{"formula": "first transition state in the aqueous cleavage of the Si-B bond of SiF3-BH3⁻ (a cluster model of boron-doped silicon) by OH⁻", "case": "3 further explicit waters, etchant at 1 mol/L, associative path; at this point: Si-O forms", "xc": "ωB97M-V/SMD//B3LYP-D4", "remark": "continuum solvation is poor at so high a charge", "Si-B Wiberg bond order (bond to the leaving group)": 0.99, "IAO charge on the central Si atom [e]": 1.73, "leaving B atom charge (IAO) [e]": -0.82, "Wiberg bond order (WBO) of the forming silicon–oxygen bond": 0.12}
{"formula": "first transition state in the aqueous cleavage of the Si-B bond of SiF3-BH3⁻ (a cluster model of boron-doped silicon) by water", "case": "3 further explicit waters, in pure water, associative path; at this point: Si-O forms and 2 H transfers", "xc": "ωB97M-V/SMD//B3LYP-D4", "Si-B Wiberg bond order (bond to the leaving group)": 0.94, "IAO charge on the central Si atom [e]": 1.69, "leaving B atom charge (IAO) [e]": -0.84, "Wiberg bond order (WBO) of the forming silicon–oxygen bond": 0.51}